r²SCAN shifted to the HSE06 gap gives K4BaSi3O9 (Ama2) a RI at 589 nm (along a) of 1.60, a b-axis refractive index at 589 nm of 1.61 and a real part of the refractive index for E ∥ c at 589 nm of 1.61.
hybrid DFT (HSE06) predicts that Cs2IrF6 (cesium iridium fluoride) (P-3m1) has a size of the largest magnetic moment inside any iridium atomic sphere of 0.55 Bohr magnetons.
r²SCAN+rVV10 predicts that C6H16Br6N4O4Re (P-1) has an absolute difference between majority- and minority-spin VBM energies of 0.59 eV and a width of the fully spin-polarized energy window above the CBM of 0.47 eV.
r²SCAN+U predicts that AlVO3 (aluminum vanadium oxide) (Pnma) has a ⟨q_Bader⟩(Al) of 2.59 e, a ⟨q_Bader⟩(V) of 1.93 e and a ⟨q_Bader⟩(O) of -1.51 e.